Simulation summary

[transition-state theory on optB88-vdW//r²SCAN+rVV10] hydroxylated monoclinic ZrO2(-111), with 4.5 bridging OH per nm², MoCl5 adsorbed on a full inhibitor layer of acetic acid (bound by AcOH + OH* → C2H3O2* + H2O; 4.5 per nm²), 1.33 nm² cell, gas at 10 Pa (remark: not checked against measurements; with estimated vibrations): log10 of the equilibrium fractional coverage by the intact molecule, ignoring reactions (400 °C) = -7.1